Simulation summary

* orthorhombic K3Ti(O2)2F3 (Cmcm): r²SCAN bulk modulus 40 GPa
* orthorhombic CsCoPu2S4 (Cmcm): r²SCAN N(E_F) with SOC 0.29 per eV per atom
* orthorhombic MoCr2Ge (Ama2): r²SCAN elastic constant C11 328 GPa, elastic constant C12 54.9 GPa, elastic constant C13 57.3 GPa, elastic constant C22 290 GPa, elastic constant C23 84.8 GPa, elastic constant C33 262 GPa
* CaSc2Te4 (Cmcm): r²SCAN+rVV10 c-axis hole effective mass 0.25 m0, hole effective mass along b 0.55 m0, hole effective mass along the a axis 1.0 m0